formula, symmetry, system, method, remark, result
one Mg atom on free-standing monolayer 1H-MoSe2 with O in place of one Se of the upper face, -, -, HSE06+rVV10 on r2SCAN+rVV10 geometries, the same calculation in r2SCAN+rVV10 missed its lab check, "depth of the deepest binding site below the free-atom energy (positive if bound) 1.11 eV; E_TS (through-sheet penetration, free atom = 0) 2.54 eV; energy relative to an adatom on the pristine sheet at its deepest site -0.72 eV; energy relative to an adatom on the pristine sheet at the transition state for passing through 2.93 eV"
4H-carborundum, -, "Mg dopant on a Si site neighboring a B dopant on a Si site, kk configuration on Si sites, total magnetic moment 2 μ_B for q = -1 and 1 μ_B for q = -2", DD-r2SCAN, "the spin is unsure; from an extrapolated curve; such barriers missed their lab check, and real ones can be far lower", "classical barrier for electron capture at charge state -1 (configuration-coordinate diagram) 2.35 eV; height of the crossing point above the initial-state minimum in the configuration coordinate diagram, hole capture at q = -2 0.76 eV"
Si3H8* dissociation into SiH3SiH2SiH2* and H* on Si-terminated NbSi2(10-12) with 5.2 preadsorbed I atoms per nm², -, surface cell area 1.53 nm², harmonic transition-state theory on optB88-vdW//rev-vdW-DF2, "the same calculation in rev-vdW-DF2 missed its lab check on clean surfaces' barriers; the layer rearranges into a higher form than its reference, and a lower one may exist; the surface itself rearranges; no saddle, as the path falls straight to the products", "log10 of the site-normalized backward rate constant in s⁻¹ at unit coverages, 300 °C 5.9"
elemental tantalum, "Im-3m, No. 229", "interstitial tantalum atom at the 71° 1/2⟨111⟩ dislocation (mixed character), b = 1/2⟨111⟩, line direction ⟨111⟩, slip plane (110), defect spacing of 8.5 Å along the line", DFT-PBEsol, the same calculation in r2SCAN missed its lab check; may not be converged with the cell's size, "defect–dislocation interaction energy, with attraction counted as positive 3.98 eV"
reaction Ru(chd)(CO)3* → Ru(CO)3* + chd* on Ru(10-15) precovered with 11.8 H per nm², -, "1.69 nm² cell, chd: 1,3-cyclohexadiene", harmonic transition-state theory on rev-vdW-DF2, "this method missed its lab check on clean surfaces' barriers; an adsorbed state may be short-lived; DFT didn't follow the whole path; may be too fast, as any rise to the separated fragments isn't counted", decadic logarithm of the forward rate coefficient in s⁻¹ at 200 °C 2.5; decadic logarithm of the forward rate coefficient in s⁻¹ at 300 °C 4.7; decadic logarithm of the forward rate coefficient in s⁻¹ at 400 °C 6.3
zircon-type hafnium(IV) silicate, -, "Ti dopant on a Hf site neighboring a P dopant on a Si site, spin-1/2 center with charge 0 and roughly C_2v symmetry", DD-PBE0 on HSE06 geometries, -, summed spin population Σρ(Hf) 0.01 electrons; summed spin population Σρ(O) 0.07 electrons; summed spin population Σρ(P) 0.00 electrons; summed spin population Σρ(Si) 0.00 electrons; summed spin population Σρ(Ti) 0.92 electrons
rutile GeO2, P42/mnm, "Ni on Ge's site, net spin 1 μB at charge -1 and 2 μB at charge -2", DFT-r2SCAN, this method missed its lab check, E(-1/-2) - E_VBM 1.76 eV; E_CBM - E(-1/-2) 0.74 eV
amorphous ternary oxide containing indium and zinc in a mole ratio of 1 to 5, -, "O atom (bonded to 1 In and 3 Zn at 1.93 to 2.26 Å), defect-free, melt-quenched sample 4", HSE06 on r2SCAN geometries, such values missed their lab check; a learned potential made the glass, C_Q(¹⁷O) -1.31 MHz
a-Al2O3 between two TiN(001) contacts, -, Al atom (bonded to 3 O at 1.84 to 1.87 Å; 1.6 Å from the defect's centre; 3.6 Å into the amorphous Al2O3 from the electrode's outer plane) at an O vacancy (2.2 Å into the amorphous Al2O3 from the electrode's outer plane) in a stack, r2SCAN ΔSCF, "atoms' shifts narrowly missed their lab check; one small model of the interface; the stack has a lower, rebuilt form; the shift's zero is unsure by a few tenths of an eV; the frozen core made Al's shifts 12% off in test molecules", "Al 2p BE shift (reference: mean peak position in defect-free amorphous Al2O3, 3–5.5 Å from the metal) -0.81 eV"
"hydroxylated monoclinic HfO2(001), with 7.6 bridging OH per nm², then modified (added HF: 0.9 per nm²)", -, "recoil ejection of HfF from the surface, one run with HfF recoiling as a unit at an initial 18.02 eV along the outward normal, bound to the surface by 6 Hf–O bonds, its Hf starting 1.90 Å below the uppermost atom, 1.06 nm² supercell at 0 K", r2SCAN molecular dynamics, "may be off, as the trajectory didn't conserve energy well", potential energy gain after 13.3 fs 1.45 eV; potential energy gain after 25.3 fs 2.82 eV; potential energy gain after 40.3 fs 4.42 eV; potential energy gain after 55.3 fs 6.15 eV; potential energy gain after 73.3 fs 7.87 eV; potential energy gain after 93.53 fs 8.82 eV
cubic boron monoarsenide, -, "Be dopant on a B site, charge -1, atom: B with 4 As at 2.06 to 2.08 Å, 3.4 Å from the defect", r2SCAN ΔSCF, "such values missed their lab check, which had only other elements; one k-point can split like atoms by about 0.3 eV", "B 1s binding energy shift with respect to the pristine bulk -0.44 eV; initial-state component of the boron 1s XPS chemical shift, referenced to the defect-free host -0.45 eV; core-hole screening component of the boron 1s XPS chemical shift vs. the defect-free crystal 0.01 eV"
"initially bare ZrN(100), after adsorbing 4.8 Cl per nm²", -, 0.84 nm² cell, r2SCAN+rVV10, from a provisional projection, "Cl-Zr ICOHP (avg.), added Cl attached to 1 Zr -5.27 eV; ICOBI-derived mean bond order of Cl–Zr bonds formed by added Cl having 1 Zr in the first coordination shell 0.92"
gallium monoarsenide, -, "Ga vacancy neighboring a Se dopant on an As site, charge -1, spin 1/2, about Cs symmetry, nucleus: As with 4 Ga at 2.45 to 2.47 Å, 4.16 Å from the atom with the most spin, mean of 2 alike", DD-PBE0 on HSE06 geometries, probably depends on the cell's size; the isotropic part lacks core polarization, "isotropic hyperfine coupling to arsenic-75 5.56 MHz; b(⁷⁵As) (anisotropic hf term, A∥ = a + 2b) 8.87 MHz"
low-cristobalite SiO2(101) (single-silanol coverage: 4.9 nm⁻²), -, "band of the C-H stretch of CH bonded to two O (one mode per cell) at the reacting site after the step O-Ru(C5H5)* + HCOOH → O-Ru(O2CH)* + CpH (earlier: RuCp2 binds at O-H and loses Cp as CpH), cell area 1.6 nm²", rev-vdW-DF2, the product may have lower forms, ⟨d⟩ of the stretching bonds 1.102 Å
amorphous Ga-Zn oxide (Ga:Zn = 5:1), -, "O atom (bonded to 2 Ga and 1 Zn; 3.63 Å from the defect) at interstitial H (charge -1; as a hydroxyl; nearest metals Ga at 2.5 Å, Ga at 2.8 Å, Ga at 2.8 Å, Ga at 2.8 Å and Zn at 3.2 Å)", DFT-r2SCAN, such values missed their lab check; a learned potential made the glass; metals trap two of the electrons, C_Q(¹⁷O) 5.77 MHz; quadrupolar asymmetry parameter η_Q 0.12
clean hexagonal La2O3(0001), -, "ordered monolayer of the alcohol C4H10O (R-OH → RO* + H*, R = butyl, H* on a surface anion), areal density 4.99 nm⁻², 2-molecule supercell", rev-vdW-DF2, this kind of calculation missed its lab check; includes a rearrangement of the surface, "film thickness from the topmost atom of the uncoated substrate to the topmost atom of the monolayer, ignoring hydrogen 6.1 Å"
gas-phase oxidative addition Ru(cod)(CO)2 + H2O → RuH(cod)(OH)(CO)2, -, "cod: 1,5-cyclooctadiene", ωB97X-D3(BJ), -, Hirshfeld charge at the Ru center of the product 0.32 e
InAl3P4, P-43m, "interstitial Co, an ordered alloy", DFT-r2SCAN, a lower state may be missing, "unpaired-spin count for q = +2 3; unpaired-spin count for q = +1 2; unpaired-spin count for q = 0 1; unpaired-spin count for q = -1 0.0; local magnetic moment on the Co atom in charge state +2, within its PAW sphere 2.14 Bohr magnetons; local magnetic moment on the Co atom in charge state +1, within its PAW sphere 1.71 Bohr magnetons"
hafnium diboride, "P6/mmm, No. 191", "tantalum impurity atoms dissolved, Δμ_i ≤ 0 and vacancy E_f ≥ 0 as the only bounds on the rich limits, no limits from other compounds", DFT-r2SCAN, not checked against measurements; may not be converged with the cell's size; this route is in doubt, "Q_int (equilibrium, Hf-rich, from the most stable site) 15.42 eV; Q_int (equilibrium, B-rich, from the most stable site) 18.63 eV"
the aqueous cleavage of the In-N bond of InCl2(H2O)-NHIn(OH)2(H2O) (a cluster model of InN) by H3PO4, -, "3 further explicit waters, etchant at 1 mol/L, a path on which the metal first binds the new group", r2SCAN-D4/SMD//B3LYP-D4, "this method missed its lab check; the change with temperature is unreliable; the metal has fewer neighbors than in many solids, so may react far more easily than its film; the metal may hold too few waters; ωB97M-V's barriers on metals are below measured ones; forms with a further bridge, which can be much lower, were left out", log10 of the reaction rate per bond in 1/s from the Eyring equation at 80 °C with 1 M etchant 2.7; log10 of the reaction rate per bond in 1/s from the Eyring equation at 160 °C with 1 M etchant 4.6
gaseous NbO, -, name: niobium monoxide, binary-encounter-Bethe (BEB) theory on G0W0 levels//ωB97X-D3(BJ), not checked against measurements, maximum total electron ionization cross section σ_max 7.90 Å²; electron energy E_max at peak ionization cross section 65 eV
amorphous indium gallium zinc oxide with an atomic ratio of In:Ga:Zn = 1:4:1, -, "Zn atom (bonded to 5 O; 3.76 Å from the defect) at an O vacancy holding one H (charge +1; as H on metal; the missing O was bonded to 1 In and 2 Ga; nearest metals Ga at 1.8 Å, Ga at 1.9 Å, In at 2.4 Å, Ga at 3.2 Å and Ga at 3.5 Å)", LAK on r2SCAN geometries, such values missed their lab check; a learned potential made the glass, zinc-67 quadrupolar coupling C_Q 16.7 MHz
alpha-aluminum(III) oxide, -, "Zr dopant on an Al site neighboring an Y dopant on an Al site, charge 0, spin 1/2, about C3 symmetry, nucleus: O with 3 Al at 1.83 to 1.98 Å and 1 Zr at 2.05 Å, 2.05 Å from the atom with the most spin, mean of 3 alike", DFT-HSE06, -, isotropic ¹⁷O hyperfine constant A_iso -0.40 MHz; ¹⁷O anisotropic HFCC A_aniso (A∥ = A_iso + 2A_aniso) -2.74 MHz; N↑ − N↓ in the atom's Voronoi cell 0.031 electrons; l = 1 component of the spin population in the atom's PAW sphere 0.006 electrons
c-boron nitride, -, "H interstitial neighboring a B vacancy, charge state 0, S = 1, approximately C_3v symmetry", PBEsol on HSE06 geometries, -, summed spin population Σρ(B) 0.04 electrons; summed spin population Σρ(H) 0.04 electrons; summed spin population Σρ(N) 1.92 electrons